Computed values

Compound	Symmetry	Method	ρ(300 K) [μΩ-cm]
orthorhombic Sn2Mg5Ba	Immm	r2SCAN	70.8
NdNiGe3	Cmmm	r2SCAN	31.1